Computed values

According to PBE, a sheet of SnGeSe$_{4}$ has an electron affinity of 5.44 eV.